First-principles data

ordered Hf₀.₅Zr₀.₅V₂ (space group F4̄3m), substitutional titanium impurity at the hafnium site, 1 in 4; r2SCAN; substitution energy E_sub: 0.16 eV
MgRh₂ (space group Fd3̄m), substitutional iridium impurity at the rhodium site, 1 in 16; r2SCAN+SOC; substitution energy E_sub: 0.02 eV
Ba₂YPdO₆ (space group Fm3̄m), substitutional lanthanum impurity at the yttrium site, 1 in 4; MACE-MPA-0 (machine-learned potential); substitution energy E_sub: 0.31 eV
TlTaF₆ (space group Fm3̄m), substitutional vanadium impurity at the tantalum site, 1 in 4; PBEsol; substitution energy E_sub: 3.20 eV
Ba₂SrIn (space group P4mm), substitutional cesium impurity at the barium site (12-fold site), 1 in 16; PET-OMat-S (machine-learned potential); substitution energy E_sub: 0.38 eV
A15 V₃Co, substitutional antimony impurity at the cobalt site, 1 in 8; MACE-MPA-0 (machine-learned potential); substitution energy E_sub: 0.50 eV
Sr2GeSe4 (space group Ama2), I substituting for Se (3-fold site), 1 in 16; vdW-DF2 (remark: doubtful: it includes the strain energy of another functional's geometry); substitution energy E_sub: 0.01 eV
BaSn₂F₅I (space group Pmma), substitutional oxygen impurity at the fluorine site (site 3 of 3), 1 in 20; GAM (remark: doubtful: it includes the strain energy of another functional's geometry); substitution energy E_sub: 3.46 eV
ScPdNiSi₃ (space group C2/m), substitutional silver impurity at the palladium site, 1 in 8; r2SCAN; substitution energy E_sub: 1.60 eV
Sc2BiSbTe6 (space group P1), Ti substituting for Sc (site 2 of 2), 1 in 6; r2SCAN+rVV10 (remark: doubtful: it includes the strain energy of another functional's geometry); substitution energy E_sub: 1.79 eV
HfWSi (space group Pnma), substitutional tin impurity at the silicon site, 1 in 8; PBEsol; substitution energy E_sub: 2.23 eV
Hf₄RhPd₃ (space group Pm), substitutional silver impurity at the palladium site (site 2 of 3), 1 in 12; r2SCAN; substitution energy E_sub: 1.65 eV
Mg₃SnSe₄ (space group I4̄2m), substitutional lead impurity at the tin site, 1 in 5; rSCAN (remark: doubtful: it includes the strain energy of another functional's geometry); substitution energy E_sub: -0.65 eV
Zr₃Cr₈Al (space group P3m1), substitutional hafnium impurity at the zirconium site (next to 12 Cr and 4 Zr), 1 in 9; HSE06; substitution energy E_sub: -0.21 eV
Fe₂CoSn (space group F4̄3m), substitutional lead impurity at the tin site, 1 in 8; MACE-MPA-0 (machine-learned potential); substitution energy E_sub: 1.41 eV
HfCl2Br2 (space group P2/c), V substituting for Hf, 1 in 6; r2SCAN+D3(BJ); substitution energy E_sub: 3.53 eV
Ta3Nb3Co7 (space group R3m), Sn substituting for Ta (16-fold site), 1 in 12; r2SCAN-L (remark: doubtful: it includes the strain energy of another functional's geometry); substitution energy E_sub: 0.34 eV
β-lead(II) oxide (space group Pbcm), substitutional tantalum impurity at the lead site, 1 in 16; LDA (remark: doubtful: it includes the strain energy of another functional's geometry); substitution energy E_sub: -0.61 eV
Mn₃SnGe₂ (space group P6/mmm), substitutional silicon impurity at the germanium site, 1 in 12; r2SCAN; substitution energy E_sub: -0.14 eV
orthorhombic antimony trisulfide, substitutional zirconium impurity at the antimony site (3-fold site), 1 in 16; r2SCAN+D3(BJ); substitution energy E_sub: -3.06 eV
ordered Sr₀.₅Ca₀.₅N₂ (space group C2), substitutional barium impurity at the strontium site, 1 in 4; r2SCAN-L (remark: doubtful: it includes the strain energy of another functional's geometry); substitution energy E_sub: 0.09 eV
β-selenium dioxide (space group Pmc2₁), substitutional iron impurity at the selenium site (site 2 of 2), 1 in 8; HSE06 (remark: doubtful: it includes the strain energy of another functional's geometry); substitution energy E_sub: -0.34 eV
AgGaTe2 (space group I-42d), Be substituting for Ag, 1 in 8; LDA (remark: doubtful: it includes the strain energy of another functional's geometry); substitution energy E_sub: 0.37 eV
WTi₅C₄Si₂ (space group P3m1), substitutional bismuth impurity at the silicon site (next to 6 Ti), 1 in 8; HSE06; substitution energy E_sub: 1.49 eV
ordered GeSe₀.₅Te₀.₅ (space group R3m), substitutional bismuth impurity at the tellurium site, 1 in 7; HSE06 (remark: doubtful: it includes the strain energy of another functional's geometry); substitution energy E_sub: 1.20 eV
Cu2GeTe3 (space group Cm), Zn substituting for Ge, 1 in 5; r2SCAN; substitution energy E_sub: -0.92 eV
Nb5Si3 (space group Fmmm), Bi substituting for Si (site 3 of 3), 1 in 12; HSE06; substitution energy E_sub: 4.48 eV
Ag₂GeS₃ (space group Cm), substitutional magnesium impurity at the silver site, 1 in 12; HSE06 (remark: doubtful: it includes the strain energy of another functional's geometry); substitution energy E_sub: -1.40 eV
B2 CoAl (space group Pm-3m), Ge substituting for Co, 1 in 16; BEEF-vdW (remark: doubtful); substitution energy E_sub: 2.77 eV
chalcopyrite silver indium sulfide, substitutional sodium impurity at the indium site, 1 in 8; rev-vdW-DF2 (remark: doubtful: it includes the strain energy of another functional's geometry); substitution energy E_sub: 1.14 eV
ζ-Cu₁₀Sn₃ (space group P6₃/m), substitutional indium impurity at the tin site, 1 in 6; HSE06 (remark: doubtful: it includes the strain energy of another functional's geometry); substitution energy E_sub: -0.18 eV
Pd3Pb2Se2 (space group R-3m), Sn substituting for Pb (6-fold site), 1 in 8; TM (remark: doubtful: it includes the strain energy of another functional's geometry); substitution energy E_sub: -0.08 eV